Crystal  Space group  Case  Functional  Remark  Result  lab value
In2AlSb3  I4/mmm  -  DFT-LDA  -  atomic volume 25.6 Å3/atom  -
InGaZnO4  R3m  +1% biaxial strain in the (10-10) plane  r²SCAN  -  conduction-band effective mass 0.22 m_0  unstrained InGaZnO4 (amorphous): electron mass = 0.34 m_e
Mo<sub>2</sub>Ca<sub>3</sub>O<sub>7</sub>  I4/mmm, no. 139  on the lattice of Ca3Mn2O7  DFT-LDA  -  DOS within ~0.4 eV of E<sub>F</sub> 0.335 states/eV per atom  -
C<sub>2</sub>H<sub>4</sub>N<sub>2</sub>S<sub>2</sub>  P2<sub>1</sub>/c, no. 14  -  HSE06+D3  -  conduction-band effective mass 1.14 m_0  -
NaP<sub>3</sub>O<sub>8</sub>  C2/m, no. 12  -  SCAN+rVV10  -  optical transition energy (median) 13.86 eV  -
NbV2As  Cmcm  -  PET-MAD-S 1.6 (machine-learned potential)  -  Voigt–Reuss–Hill shear modulus 76.28 GPa; aggregate Young's modulus Y (VRH) 200.8 GPa; ν<sub>H</sub> 0.316; longitudinal sound velocity v<sub>l</sub> (polycrystalline) 6.158 km s⁻¹; polycrystalline transverse sound velocity 3.193 km s⁻¹; Debye temperature from elastic constants 431.8 K  -
GaIn<sub>4</sub>B<sub>2</sub>As<sub>7</sub>  Imm2, no. 44  -  MACE-MPA-0 (machine-learned potential)  -  Voigt–Reuss–Hill shear modulus 24.10 GPa; aggregate Young's modulus Y (VRH) 63.64 GPa; ν<sub>H</sub> 0.321; hardness (Vickers, empirical estimate) 3.639 GPa; longitudinal sound velocity v<sub>l</sub> (polycrystalline) 4.137 km s⁻¹; polycrystalline transverse sound velocity 2.127 km s⁻¹  -
Mg2PbHg4S7  R3m  -  GGA-PBEsol  doubtful: the gap is so narrow that the bands may be inverted  conduction-band effective mass 0.07 m_0  -
orthorhombic chromium monoboride  -  +4.5% shear strain between [001] and [010]  DFT-LDA  -  DOS within ~0.2 eV of E<sub>F</sub> 0.648 states/eV per atom; average Fermi velocity 3.499 10⁵ m/s; E(ε) − E(0) 12.46 meV atom⁻¹; shearing stress 11.09 GPa  -
ZnHg<sub>2</sub>Cd<sub>3</sub>S<sub>6</sub>  P3m1, no. 156  -  DFT-LDA  -  atomic volume 23.4 Å3/atom  -
GaNiPtRh  F-43m, no. 216  -  DFT-LDA  -  heat of formation -0.36 eV atom⁻¹  -
TiNbMo2O6  R3  at 10 GPa  r²SCAN  -  relative volume change -4.607 %  -
BaRb<sub>2</sub>SiSe<sub>4</sub>  I-42m, no. 121  -  rSCAN  -  conduction-band effective mass 0.33 m_0  -
AgAuIn4  Amm2  -  HISS  -  theoretical band gap 0.00 eV  -
calcium hexafluorotitanate  Fm-3m, no. 225  -1% biaxial strain in the (001) plane  r2SCANh  -  theoretical E<sub>g</sub>^dir 6.588 eV  -
Hf3Zr3CoSb2  P-62m  -  HSE  -  lowest zone-centre optic mode frequency (negative when imaginary) 93.51 1/cm  -
NbTiSe<sub>2</sub>Te<sub>2</sub>  P3m1, no. 156  on the lattice of HfNbSe2Te2  r2SCAN+rVV10  -  theoretical band gap 0.00 eV  -
Cu<sub>5</sub>Hg  Amm2, no. 38  -  DFT-LDA  doubtful: it relaxed to a cell whose proportions differ from the given one's by over 8%  DOS within ~0.2 eV of E<sub>F</sub> 0.269 states/eV per atom; total-energy difference E − E_P-62m 37.95 meV atom⁻¹  -
Sc<sub>5</sub>Sb<sub>4</sub>S  Immm, no. 71  -  r²SCAN  -  maximum first-shell bond length around antimony 2.945 Å  -
InPd<sub>4</sub>  Imma, no. 74  -  TASK  -  DOS within ~0.2 eV of E<sub>F</sub> 0.619 states/eV per atom  -
Al<sub>2</sub>CrZr<sub>3</sub>C<sub>2</sub>  P3m1, no. 156  on the lattice of Ta3CrAl2C2  HSE  -  DOS within ~0.2 eV of E<sub>F</sub> 0.318 states/eV per atom  -
TlBa<sub>2</sub>SbO<sub>6</sub>  P4/mmm, no. 123  P4/mmm order with 67% unlike pairs  SCAN  doubtful: it includes the strain energy of another functional's geometry  ΔE relative to the Fm-3m configuration 12.80 meV atom⁻¹  -
CoRbO<sub>6</sub>Br  P312, no. 149  on the lattice of RbCoO6I  PBEsol+DMFT  -  largest long-lived d-shell local moment in the paramagnetic state 0.969 Bohr magnetons; largest instantaneous d-shell moment m<sub>inst</sub> 1.569 Bohr magnetons  -
Hg2PbBi5  Cm  -  WC  -  DOS within ~0.2 eV of E<sub>F</sub> 0.483 states/eV per atom  -
CuFe<sub>3</sub>  Cmcm, no. 63  -  BEEF-vdW  doubtful: it includes the strain energy of another functional's geometry  ΔE relative to the P63/mmc configuration -73.77 meV atom⁻¹  -
AlRe<sub>2</sub>V<sub>3</sub>  P4/mmm, no. 123  -  optB88-vdW  doubtful: it includes the strain energy of another functional's geometry  heat of formation -0.28 eV atom⁻¹  -
Pd<sub>2</sub>TeSe<sub>3</sub>  Pc, no. 7  -1.5% biaxial strain in the (010) plane  rev-vdW-DF2  -  maximum first-shell bond length around tellurium 2.728 Å; out-of-plane strain ε<sub>⊥</sub> for the (010) orientation 2.028 %  -
Ru<sub>3</sub>WCu<sub>2</sub>Ti<sub>2</sub>  P4mm, no. 99  on the lattice of Ta2Ti2WRu3  HSE  -  DOS within ~0.2 eV of E<sub>F</sub> 0.478 states/eV per atom  -
Mg2AlSbN4  Pmn21  -  HSE  -  maximum first-shell bond length around magnesium 2.108 Å  -
ReSTe  P-6m2  -  GGA-PBEsol  -  DOS within ~0.2 eV of E<sub>F</sub> 0.848 states/eV per atom  -
In<sub>2</sub>ZnGeN<sub>4</sub>  I-42m, no. 121  -  DFT-LDA  -  compression modulus 159 GPa  -
C10H6O6  C2/c  at 6 GPa  DFT-LDA  -  reciprocal of the direction-averaged inverse hole effective mass 1.524 m_0  -